Computed values

We ran r2SCAN on BiTe$_2$ (No. 164) and found that its hyperbolic bandwidth is 0.00 eV, its CIELAB chroma C*$_{ab}$ is 1, its CIE L* is 90, its a* is -1, its b* component in CIE L*a*b* color space is 0.00 and its lowest principal plasma energy is 6.76 eV.
We ran r2SCAN on Li$_2$AlGe$_3$ (No. 115) and found that its hyperbolic bandwidth is 0.00 eV, its CIELAB chroma C*$_{ab}$ is 3, its CIE L* is 74, its a* is 1, its b* component in CIE L*a*b* color space is -3 and its lowest principal plasma energy is 2.89 eV.
When W$_2$BeB$_2$ (No. 71) is calculated with r2SCAN, the hyperbolic bandwidth is 0.00 eV, the CIELAB chroma C*$_{ab}$ is 5, the CIE L* is 78, the a* is 0.00, the b* component in CIE L*a*b* color space is 5 and the lowest principal plasma energy is 5.21 eV.
When Mg$_2$Ni$_3$Ge (No. 166) is calculated with r2SCAN, the hyperbolic bandwidth is 0.00 eV, the CIELAB chroma C*$_{ab}$ is 7, the CIE L* is 79, the a* is 3, the b* component in CIE L*a*b* color space is 7 and the lowest principal plasma energy is 2.90 eV.
We ran r2SCAN on CaPdZn (No. 62) and found that its hyperbolic bandwidth is 0.00 eV, its CIELAB chroma C*$_{ab}$ is 12, its CIE L* is 86, its a* is -6, its b* component in CIE L*a*b* color space is 11 and its lowest principal plasma energy is 4.47 eV.
When Li$_7$Hg (No. 225) is calculated with r2SCAN, the hyperbolic bandwidth is 0.00 eV, the polarised reflectance contrast ΔR at 555 nm is 0 points and the plasma frequency anisotropy ω$_p$,mid/ω$_p$,max along the principal axes is 1.
We ran r2SCAN+rVV10 on Pt$_3$ZnAl$_5$ (No. 119) and found that its hyperbolic bandwidth is 0.00 eV, its CIELAB chroma C*$_{ab}$ is 15, its CIE L* is 93, its a* is -4, its b* component in CIE L*a*b* color space is 14 and its lowest principal plasma energy is 6.70 eV.
We ran r2SCAN+rVV10 on KThSe$_4$ (No. 65) and found that its hyperbolic bandwidth is 2.65 eV, its CIELAB chroma C*$_{ab}$ is 8, its CIE L* is 72, its a* is -3, its b* component in CIE L*a*b* color space is 8 and its lowest principal plasma energy is 0.05 eV.
We ran r2SCAN on LiCaGa (No. 62) and found that its hyperbolic bandwidth is 0.00 eV, its CIELAB chroma C*$_{ab}$ is 3, its CIE L* is 82, its a* is 0.00, its b* component in CIE L*a*b* color space is -3 and its lowest principal plasma energy is 1.81 eV.
We ran r2SCAN on anticotunnite dimagnesium silicide and found that its hyperbolic bandwidth is 0.00 eV, its CIELAB chroma C*$_{ab}$ is 5, its CIE L* is 80, its a* is 1, its b* component in CIE L*a*b* color space is -5 and its lowest principal plasma energy is 1.89 eV.
We ran r2SCAN on SrGaGe (No. 187) and found that its hyperbolic bandwidth is 0.10 eV, its CIELAB chroma C*$_{ab}$ is 12, its CIE L* is 67, its a* is -8, its b* component in CIE L*a*b* color space is -8 and its lowest principal plasma energy is 3.14 eV.
We ran r2SCAN on HfTaB$_4$ (No. 191) and found that its hyperbolic bandwidth is 0.00 eV, its CIELAB chroma C*$_{ab}$ is 11, its CIE L* is 80, its a* is 0.00, its b* component in CIE L*a*b* color space is 11 and its lowest principal plasma energy is 7.09 eV.